Within r2SCAN, CaSc5Pt6 in Cmmm is found to have a DOS at EF of 0.50 per eV per atom.
Within r2SCAN, Hf5CoSn3 in P63/mcm is found to have a site-resolved magnetic moment (Co) of 1.35 μ_B.